DFT results

r²SCAN predicts that Ge3Si (P-6m2) (+1.5% uniaxial strain along [0001]) has a minimum optical phonon frequency ω_min at the Γ point (imaginary modes negative) of 52.00 cm^-1.

PET-OMat-S (machine-learned potential) predicts that Li4BiH4 (I4/m) (remark: doubtful: it relaxed to a cell whose proportions differ from the given one's by over 8%) has a minimum optical phonon frequency ω_min at the Γ point (imaginary modes negative) of -121.1 cm^-1.

GGA-PBE predicts that aluminium sulfide (R-3c) (+3% biaxial strain in the (0001) plane, other dimensions held) has a minimum optical phonon frequency ω_min at the Γ point (imaginary modes negative) of 155.3 cm^-1.

GGA-PBE predicts that SnSi7C8 (P3m1) has a minimum optical phonon frequency ω_min at the Γ point (imaginary modes negative) of 78.93 cm^-1, a relative permittivity εr (electronic contribution, averaged over directions) of 7.488, a direction-averaged n(0) of 2.736 and an optical birefringence (extraordinary minus ordinary) of 0.090.

GGA-PBEsol gives AgNCO (R3m) a minimum optical phonon frequency ω_min at the Γ point (imaginary modes negative) of 52.83 cm^-1, a relative permittivity εr (electronic contribution, averaged over directions) of 3.514 and a direction-averaged n(0) of 1.875.

LDA gives KLi2BN2 (I4/mmm) a minimum optical phonon frequency ω_min at the Γ point (imaginary modes negative) of 98.99 cm^-1 and a relative permittivity εr (electronic contribution, averaged over directions) of 3.643.

GGA-PBE gives La2GaAlO6 (R-3) a minimum optical phonon frequency ω_min at the Γ point (imaginary modes negative) of 10.83 cm^-1.

Tersoff (force field) gives GeSi3 (C2/m) (at 2 GPa) a minimum optical phonon frequency ω_min at the Γ point (imaginary modes negative) of 142.2 cm^-1.

GGA-PBEsol gives RuO2 (P42/mnm) (+1% uniaxial strain along [001]) a minimum optical phonon frequency ω_min at the Γ point (imaginary modes negative) of 184.4 cm^-1.

GGA-PBEsol gives Si3Ge2Sn (P3m1) (-0.5% biaxial strain in the (0001) plane) a minimum optical phonon frequency ω_min at the Γ point (imaginary modes negative) of 52.69 cm^-1.

LDA gives cubic Laves phase Au2Pb a minimum optical phonon frequency ω_min at the Γ point (imaginary modes negative) of -36.37 cm^-1.

PET-OMat-S (machine-learned potential) predicts that marcasite iron ditelluride (+2% uniaxial strain along [010]) has a minimum optical phonon frequency ω_min at the Γ point (imaginary modes negative) of 107.0 cm^-1.

LDA gives a 2D slab of antimony(III) telluride (+1.6% uniaxial strain along a shortest lattice vector) a minimum optical phonon frequency ω_min at the Γ point (imaginary modes negative) of 50.39 cm^-1.

GGA-PBEsol predicts that Li2PdGa (F-43m) has a minimum optical phonon frequency ω_min at the Γ point (imaginary modes negative) of 155.6 cm^-1.

GFN1-xTB (tight binding) predicts that Ti3CN2 (P-3m1) has a minimum optical phonon frequency ω_min at the Γ point (imaginary modes negative) of 120.4 cm^-1.

GGA-PBE predicts that BeHgS2 (R3m) has a minimum optical phonon frequency ω_min at the Γ point (imaginary modes negative) of 57.95 cm^-1.

SevenNet-0 (machine-learned potential) gives Ti2Ta2NbIr5 (P4/mmm) a minimum optical phonon frequency ω_min at the Γ point (imaginary modes negative) of 30.71 cm^-1.

SevenNet-0 (machine-learned potential) predicts that V2CuAl (P3m1) has a minimum optical phonon frequency ω_min at the Γ point (imaginary modes negative) of 54.27 cm^-1.

SevenNet-0 (machine-learned potential) gives IrNi3 (R-3m) a minimum optical phonon frequency ω_min at the Γ point (imaginary modes negative) of 69.49 cm^-1.

SevenNet-l3i5 (machine-learned potential) predicts that Mg2ScPO2 (I4/mmm) has a minimum optical phonon frequency ω_min at the Γ point (imaginary modes negative) of -109.2 cm^-1.

MACE-MPA-0 (machine-learned potential) gives Ca3ZrCAs2 (P-6m2) a minimum optical phonon frequency ω_min at the Γ point (imaginary modes negative) of 55.84 cm^-1.

GFN1-xTB (tight binding) gives a 2D slab of WMoSe4 (+0.75% uniaxial strain in its plane, at right angles to a shortest lattice vector) a minimum optical phonon frequency ω_min at the Γ point (imaginary modes negative) of 88.21 cm^-1.

LDA gives Cd3SeTe2 (P3m1) (at 6 GPa) a minimum optical phonon frequency ω_min at the Γ point (imaginary modes negative) of 13.66 cm^-1.

SevenNet-l3i5 (machine-learned potential) predicts that SrCaZr2O6 (P4/mmm) has a minimum optical phonon frequency ω_min at the Γ point (imaginary modes negative) of -152.6 cm^-1.